First-principles data

Crystal & Space group & Theory & Volume [Å³/atom] \\
\hline
Ba6Sn2NBr & I4/m & r2SCAN meta-GGA & 39 \\